Crystal & Case & Functional & Remark & Result \\
\hline
substitutional Sb on the N site at the AlN/GaN(0001) interface & 0.71×10¹⁴ per cm² & r²SCAN & - & segregation energy (from the interior of GaN) 0.00 eV; segregation energy (from the interior of AlN) -1.81 eV; shift of the band offsets (AlN less GaN) -0.07 eV \\
Cm AlGa$_{3}$N$_{4}$(010) [wurtzite (11-20)] covered by Pna2$_{1}$ ZnGeN$_{2}$(010) & - & r2SCAN+rVV10 with HSE06 band edges & - & valence offset (film less substrate) 0.01 eV; conduction offset (film less substrate) -0.46 eV \\
Fm$\bar{3}$m BaS(100) covered by I4$_{1}$/a BaAu$_{2}$O$_{4}$(112) & - & r2SCAN+rVV10 with HSE06 band edges & - & valence offset (film less substrate) -0.35 eV; conduction offset (film less substrate) -0.41 eV \\
Pnma Co$_{2}$Si(001) contact to P2$_{1}$/c As$_{2}$Se$_{3}$(010) & - & r2SCAN+rVV10 with HSE06 band edges & this method failed a lab check: a barrier's change between two metals on one substrate & electron barrier 1.17 eV; hole barrier 0.80 eV \\